Calculations on CsNaCu<sub>2</sub>Se<sub>4</sub> (P-42<sub>1</sub>m) with r2SCAN+rVV10 yield a density of 4.80 g/cm³ and a cohesive energy of 3.18 eV/atom. With DFT (PBE), we obtain for Bi2BrCl5 (Cm) a net moment of 0.0 μB/atom. With DFT (r2SCAN), we obtain for WReB (Ima2) a volume of 12 Å³/atom. With r2SCAN+U, we obtain for SrMnOF<sub>4</sub> (P2<sub>1</sub>) (remark: the magnetic order is undecided) a net moment of 0.4 μB/atom.